formula  system  functional  remark  core-level C 1s binding-energy shift (relative to C bonded to H, 2 C and Ru in gaseous RuCpEt(CO)2) [eV]
OH-terminated α-cristobalite SiO2(101) bearing 4.9 single Si–OH groups per square nanometer  C atom (in C7H5O2Ru; bonded to H, 2 C and Ru; one of 5 alike) of the adsorbed product of the step O-H* + RuCpEt(CO)2 → O-Ru(C5H5)(CO)2* + C2H6, coverage 0.61 per nm²  HSE06 ΔSCF on r2SCAN+rVV10 geometries  not checked against measurements; the product may have lower forms  0.71